First-principles data

wurtzite gallium mononitride, indium at the gallium position neighboring magnesium at the gallium position (In_Ga–Mg_Ga), charge 0, spin 1/2, about C1 symmetry, nucleus: N with 2 Ga at 1.89 Å, 1 Mg at 2.03 Å and 1 In at 2.07 Å, 3.24 Å from the atom with the most spin | r2SCAN on HSE06 geometries (remark: may not be the lowest state of this charge; the cell is far too small for this state; sensitive to the k-mesh; in a test radical the isotropic part was over 25% off the all-electron value) | isotropic ¹⁴N hfcc 1.70 MHz | ¹⁴N anisotropic hyperfine constant b (A∥ = a + 2b) 1.66 MHz
wurtzite aluminium nitride [P6_3mc, hexagonal], beryllium at the aluminum position neighboring a nitrogen vacancy (Be_Al–V_N), charge -1, spin 1/2, about Cs symmetry, nucleus: N with 4 Al at 1.87 to 1.92 Å, 3.66 Å from the atom with the most spin, mean of 2 alike | r2SCAN on HSE06 geometries (remark: in a test radical the isotropic part was over 25% off the all-electron value) | isotropic ¹⁴N hfcc 4.48 MHz | ¹⁴N anisotropic hyperfine constant b (A∥ = a + 2b) 0.62 MHz
h-boron nitride, nitrogen-on-boron antisite defect neighboring an interstitial hydrogen atom (N_B–H_i), at the measured lattice, charge -2, spin 1/2, about C1 symmetry, nucleus: N with 3 B at 1.43 to 1.47 Å, 3.06 Å from the atom with the most spin | DD-PBE0 on HSE06 geometries | isotropic ¹⁴N hfcc 5.07 MHz | ¹⁴N anisotropic hyperfine constant b (A∥ = a + 2b) 0.84 MHz | spin density integrated over the atom's Voronoi cell 0.011 electrons
θ-Al2O3 [C2/m], N on O's site next to N on O's site, charge -1, spin 1/2, on the O site with 3 Al at a mean 1.79 Å and the O site with 3 Al at a mean 1.79 Å, about C2h symmetry, nucleus: N with 3 Al at 1.78 to 1.85 Å, part of the defect and with the most spin, mean of 2 alike | PBEsol on HSE06 geometries (remark: this charge is never the stable one) | isotropic ¹⁴N hfcc 32.6 MHz | ¹⁴N anisotropic hyperfine constant b (A∥ = a + 2b) 21.6 MHz | ¹⁴N quadrupole coupling constant e²qQ/h 2.32 MHz | spin density integrated over the atom's Voronoi cell 0.446 electrons
sinoite (disilicon dinitride oxide), aluminum at the silicon position neighboring fluorine at the oxygen position (Al_Si–F_O), charge -1, spin 1/2, about C1 symmetry, nucleus: N with 3 Si at 1.71 to 1.78 Å, 1.78 Å from the atom with the most spin | DD-PBE0 on HSE06 geometries (remark: this charge is never the stable one) | isotropic ¹⁴N hfcc 52.1 MHz | ¹⁴N anisotropic hyperfine constant b (A∥ = a + 2b) 4.62 MHz | ¹⁴N quadrupole coupling constant e²qQ/h -2.21 MHz | spin density integrated over the atom's Voronoi cell 0.104 electrons
HfSiO4 [I41/amd], F on O's site next to N on O's site, charge -1, spin 1/2, about Cs symmetry, nucleus: N with 1 Si at 1.63 Å and 2 Hf at 2.06 to 2.08 Å, part of the defect, 1.63 Å from the atom with the most spin | HSE06 (remark: this charge is never the stable one) | isotropic ¹⁴N hfcc 21.0 MHz | ¹⁴N anisotropic hyperfine constant b (A∥ = a + 2b) 3.79 MHz | ¹⁴N quadrupole coupling constant e²qQ/h 0.53 MHz | η 0.70 | spin density integrated over the atom's Voronoi cell 0.066 electrons | net s-electron spin within the atom's projector augmented-wave sphere 0.007 electrons
monoclinic hafnium(IV) oxide [P2_1/c, monoclinic], nitrogen at the oxygen position neighboring yttrium at the hafnium position (N_O–Y_Hf), charge +3, spin 1/2, on the O site with 3 Hf at a mean 2.08 Å, about C1 symmetry, nucleus: N with 2 O at 1.34 to 1.36 Å, 2 Hf at 2.47 to 2.58 Å and 1 Y at 2.95 Å, part of the defect and with the most spin | HSE06 | isotropic ¹⁴N hfcc 43.0 MHz | ¹⁴N anisotropic hyperfine constant b (A∥ = a + 2b) 41.2 MHz | ¹⁴N quadrupole coupling constant e²qQ/h 4.94 MHz | η 0.41 | spin density integrated over the atom's Voronoi cell 0.664 electrons | net s-electron spin within the atom's projector augmented-wave sphere 0.023 electrons
β-trisilicon tetranitride, interstitial iridium atom (Ir_i), charge 0, spin 1/2, about C1 symmetry, nucleus: N with 3 Si at 1.73 to 1.74 Å, 3.18 Å from the atom with the most spin | HSE06 | isotropic ¹⁴N hfcc 1.90 MHz | ¹⁴N anisotropic hyperfine constant b (A∥ = a + 2b) 0.61 MHz | ¹⁴N quadrupole coupling constant e²qQ/h -2.34 MHz | η 0.12 | spin density integrated over the atom's Voronoi cell 0.013 electrons | net s-electron spin within the atom's projector augmented-wave sphere 0.001 electrons
A-type lanthanum sesquioxide, nitrogen at the oxygen position neighboring nitrogen at the oxygen position (N_O–N_O), charge -1, spin 1/2, on the O site with 6 La at a mean 2.73 Å and the O site with 4 La at a mean 2.39 Å, about Cs symmetry, nucleus: N with 4 La at 2.34 to 2.39 Å, part of the defect, 3.12 Å from the atom with the most spin | DD-PBE0 on HSE06 geometries (remark: this charge is never the stable one) | isotropic ¹⁴N hfcc 2.87 MHz | ¹⁴N anisotropic hyperfine constant b (A∥ = a + 2b) 2.99 MHz | ¹⁴N quadrupole coupling constant e²qQ/h 0.80 MHz | spin density integrated over the atom's Voronoi cell 0.058 electrons
carbon [Fd-3m, cubic], nitrogen–vacancy centre (N_C–V_C), charge 0, spin 1/2, about Cs symmetry, nucleus: N with 3 C at 1.47 to 1.48 Å, part of the defect, 2.74 Å from the atom with the most spin | r2SCAN on HSE06 geometries (remark: may be spin-contaminated; in a test radical the isotropic part was over 25% off the all-electron value) | isotropic ¹⁴N hfcc 8.10 MHz | ¹⁴N anisotropic hyperfine constant b (A∥ = a + 2b) 1.78 MHz